r2SCAN + one-dimensional multiphonon theory with HSE06 coupling gives Sc on Hf's site in HfO2 in Pca21 (net spin 1 μB at charge 0 and 0 μB at charge -1) (remark: the same atoms are lower as another defect; from an extrapolated curve; such values missed their lab check badly, and real capture can be far faster) a direct NMP hole capture cross section, 300 K, charge state -1 of 7.1e-16 cm².
rev-vdW-DF2 gives CH2OH on CO-precovered Ir(111) (3.9 CO/nm²) (surface cell area 1.03 nm²) (remark: this method missed its lab check on clean surfaces) a formation energy referenced to gas-phase CH4, H2O and H2 of 0.92 eV and an adsorption energy difference from the bare surface (positive if weaker) of 0.17 eV.
DFT (PBEsol) predicts that the solute Pt on the (100) surface of Cu in Fm-3m (unreconstructed, with the step along [011], on the vicinal (9 -1 1) surface with terraces 11.4 Å wide, one Pt per 7.6 Å of step, with Pt as an adatom on the terrace) has a perpendicular distance d_⊥ above the bulk-terminated terrace of 1.60 Å and a minimum Pt-Cu distance of 2.44 Å.
ωB97M-V//r2SCAN+rVV10 gives SiMe3(NMe2) adsorbed on fluorinated hexagonal La2O3(0001), with 15.0 F per nm² (undissociated, 0.83 molecules/nm²) (remark: not checked against measurements; one of several forms of this termination; the surface is metastable, as it has a lower form) an adsorption energy, negative when adsorption is favourable of -1.24 eV.
DFT (r2SCAN) gives Nb_Ni in orthorhombic NiSi in Pnma (remark: not checked against measurements) a Nb impurity formation energy, referenced to bulk Nb and bulk Ni of 1.93 eV.
PBEsol on r2SCAN geometries predicts that the recoil ejection of TiCl from the surface of Cl-modified TiN(100) (5.6 Cl nm⁻² added to the bare surface) (COM kick to TiCl along the outward normal, 5 Ti-N bonds to slab, group's Ti at depth 2.25 Å from topmost atom, A_cell = 0.71 nm², T = 0 K) (remark: not checked against measurements) has a frozen-geometry removal energy E_rem of neutral TiCl of 9.08 eV.
hybrid DFT (HSE06) predicts that a regular Si-Si bond with added OH near the interface of SiO2 on Si0.75Ge0.25(001) strained to Si (distance from interface 1 into the Si0.75Ge0.25: 1.6 Å) (remark: one site in one model) has an integrated spin density in charge state +1 of 0.00 μB.
rev-vdW-DF2 predicts that the band of the Si-O stretch of OH bonded to Si (mixed with the bend of OH bonded to Si; motion of the slab's own bonds; the lower in wavenumber of 2 such; 2 modes per cell) at the reacting site before the step O-MoCl4* + BEt3 → O-MoEtCl3* + BEt2Cl (earlier: MoCl5 binds at O-H and loses Cl as HCl) on α-cristobalite SiO2(101) slab bearing 4.9 single silanols (≡Si-OH) per square nanometer of surface (cell area 1.6 nm²) (remark: such values missed their lab check in r2SCAN+rVV10) has an intensity-weighted mean harmonic frequency of 886 1/cm.
hybrid DFT (HSE06) predicts that a N_O-Cu_i pair in α-Al2O3 (charge +2, spin 1, about C1 symmetry, nucleus: Cu with 5 O at 1.93 to 2.01 Å, 1 N at 1.94 Å and 2 Al at 2.26 to 2.28 Å, part of the defect and with the most spin) has an integrated spin magnetization in the atom's Voronoi volume of 0.903 electrons, a site-projected net spin of s character (PAW sphere) of -0.007 electrons, an integrated p spin density inside the atomic PAW sphere of -0.004 electrons and a N_d↑ − N_d↓ in the atom's PAW sphere of 0.910 electrons.
optB88-vdW on rev-vdW-DF2 geometries gives an ordered monolayer of the sulfonic acid C4H10O3S (R-SO3H → RSO3* + H*, R = butyl, H* on a surface anion) on clean monoclinic ZrO2(001) (coverage 2.48 molecules nm⁻², 2 per surface cell) (remark: this kind of calculation missed its lab check; such changes were mostly too negative; the surface may rebuild to a lower form; includes a rearrangement of the surface) a coating-induced vacuum level shift without band bending of -1.01 eV.
TASK predicts that interstitial H near the interface of GeO2 on Ge(001) (0.3 Å into the amorphous GeO2 from interface 2, bonded to 1 O at charge +1, bonded to 1 Ge at charge -1) (remark: one site in one model; its rebonding leaves an atom further out short of a bond; the same calculation in HSE06 missed its lab check) has a Hubbard U of the defect level, U_eff, with q = 0 as the middle charge state of -0.91 eV.
r2SCAN+rVV10 predicts that an isolated Nb adatom on the clean p(2×2) buckled-dimer Si(100) surface has a d_min(adatom–Si) at the lowest-energy adsorption site of 2.45 Å, an elevation above the unadsorbed surface's outermost atom at the energetically lowest site of 0.40 Å, a Bader charge at the preferred adsorption site of 0.90 e and a magnitude of the Hirshfeld atomic spin population N↑ − N↓ of the adatom at the minimum-energy site of 0.80 μB.
ωB97M-V/SMD//B3LYP-D4 gives HF-induced splitting of Sc(OH)F(H2O)-OSc(OH)2(H2O) (Sc2O3 model cluster) at its Sc–O bond with H3O⁺ as co-reactant under aqueous conditions (pathway with the new ligand coordinating to the metal first, 3 additional explicit waters, preformed etchant complex at 1 mol/L) (remark: this method missed its lab check; the change with temperature is unreliable; another path, with a much lower barrier, may be taken instead; the metal has fewer neighbors than in many solids, so may react far more easily than its film; the metal may hold too few waters; ωB97M-V's barriers on metals are below measured ones; forms with a further bridge, which can be much lower, were left out) a largest free energy barrier at 80 °C measured from the reactants or any preceding minimum of 43.4 kJ mol⁻¹ and a log10 k (Eyring, per bond, k in s⁻¹, 80 °C, 1 M preassociated etchant) of 6.4.
r2SCAN+rVV10 gives the short-circuited Pt/o-Hf0.5Zr0.5O2/Pt heterostructure (polar Pca2_1 phase, all layers (111)-oriented) (6 cation planes thick, ordered alloy, fcc Pt strained to fit the film, abrupt single-domain model, polarization counted from cubic fluorite, with W in place of all the outermost cations and 1 O added for each outermost cation at its top interface, polarized away from the top interface, planes counted from the interface that the polarization points away from) (remark: not checked against measurements; an electrode reconstructed; the film became distorted at an interface) an out-of-plane polar offset Δz(cation–anion) at cation plane 1 of -0.19 Å, an out-of-plane polar offset Δz(cation–anion) at cation plane 2 of 0.17 Å, an out-of-plane polar offset Δz(cation–anion) at cation plane 3 of 0.16 Å, an out-of-plane polar offset Δz(cation–anion) at cation plane 4 of 0.17 Å, an out-of-plane polar offset Δz(cation–anion) at cation plane 5 of 0.17 Å and an out-of-plane polar offset Δz(cation–anion) at cation plane 6 of 0.23 Å.
DFT (r2SCAN) predicts that (111) cleavage of cubic CHf in Fm-3m (cleaved between atomic layers 1.34 Å apart, one surface Hf-terminated and the other C-terminated) (remark: r2SCAN probably overstates the clean faces' magnetism) has a maximum local magnetic moment at a rigid opening of 0.8 Å of 0.16 μB, a maximum local magnetic moment at a rigid opening of 1.05 Å of 0.35 μB, a maximum local magnetic moment at a rigid opening of 2.6 Å of 0.90 μB, a maximum local magnetic moment at a rigid opening of 3.6 Å of 0.79 μB and a largest magnetic moment on any atom after complete rigid separation of 0.96 μB.
PW6B95-D3(BJ)//ωB97X-D3(BJ) gives the reactant-side complex (gas-phase ligand exchange, Al(CH3)2Cl + SiH(CH3)3 → AlH(CH3)Cl + Si(CH3)4) (2S+1 = 1) (remark: not checked against measurements) an enthalpy change from the free reactants at 298 K of -41.7 kJ mol⁻¹.